Computed values

* Ti4CN3 (Cmmm): r2SCAN meta-GGA Debye temperature from elastic constants 963.5 K
* LaCu2P2 (I4/mmm): r2SCAN meta-GGA (remark: without LO-TO splitting) top zone-centre optical mode 295 cm^-1
* PbGe2Si5 (No. 25): r²SCAN0+SOC calculated minimum direct energy gap 1.262 eV
* CoRh3Si8 (No. 89): DFT (PBEsol) mean atomic volume 13 Å^3/atom